Simulation summary

With DFT (PBE), we obtain for AgCuGa2Se4 [I-4] (+1% biaxial strain in the (001) plane) a perpendicular strain ε⊥ along the (001) normal of -1.256 %.
With r2SCAN meta-GGA, we obtain for Ba2HfRuO6 [P4/mmm] (+1.6% biaxial strain in the (001) plane) (remark: not the ground state) a perpendicular strain ε⊥ along the (001) normal of -1.080 %.
With DFT (PBEsol), we obtain for SbTe4 [P4/mcc] (+1.6% biaxial strain in the (001) plane) a perpendicular strain ε⊥ along the (001) normal of -1.582 %.
With DFT (PBE), we obtain for Fe₂Ni [I4/mmm] (biaxially strained by +0.8% in the (001) plane) a perpendicular strain ε⊥ along the (001) normal of -0.714 %.
Calculations on Hg2SSe [P-4m2] (+0.5% biaxial strain in the (001) plane) with DFT (PBE) yield a perpendicular strain ε⊥ along the (001) normal of -0.742 %.
Calculations on WSiC2 [I-42d] (+2% biaxial strain in the (001) plane) with DFT (PBEsol) yield a perpendicular strain ε⊥ along the (001) normal of -2.593 %.
Calculations on Ru₂IrNi₂Al₅ [P4mm] (biaxially strained by +2.25% in the (001) plane) with DFT (PBEsol) yield a perpendicular strain ε⊥ along the (001) normal of -1.568 %.
Calculations on chalcopyrite silver aluminium telluride (biaxially strained by +0.8% in the (001) plane) with DFT (PBE) yield a perpendicular strain ε⊥ along the (001) normal of -1.047 %.
Calculations on α-pentatantalum trisilicide (biaxially strained by +0.8% in the (001) plane) with DFT (PBEsol) yield a perpendicular strain ε⊥ along the (001) normal of -0.603 %.
With DFT (PBE), we obtain for ordered Si₀.₅Ge₀.₂₅Sn₀.₂₅ [P4̄m2] (biaxially strained by +0.75% in the (001) plane) a perpendicular strain ε⊥ along the (001) normal of -0.575 %.
Calculations on zinc(II) oxide [P4₂/mnm] (biaxially strained by +3% in the (001) plane) with DFT (PBEsol) yield a perpendicular strain ε⊥ along the (001) normal of -3.017 %.
With DFT (PBE), we obtain for anatase hafnium dioxide [I4₁/amd] (biaxially strained by -3% in the (001) plane) a perpendicular strain ε⊥ along the (001) normal of 4.034 %.
Calculations on InNaO [P4/mmm] (+0.75% biaxial strain in the (001) plane) with DFT (PBE) yield a perpendicular strain ε⊥ along the (001) normal of -0.127 %.
With DFT (PBEsol), we obtain for TiAl3-type VPd₃ (biaxially strained by +1.2% in the (001) plane) a perpendicular strain ε⊥ along the (001) normal of -1.356 %.
Calculations on NaAlH4 [I41/a] (-1.5% biaxial strain in the (001) plane) with DFT (PBE) yield a perpendicular strain ε⊥ along the (001) normal of 1.052 %.
With r2SCAN meta-GGA, we obtain for stannite Cu2CdSnS4 [I-42m] (+1.2% biaxial strain in the (001) plane) a perpendicular strain ε⊥ along the (001) normal of -1.624 %.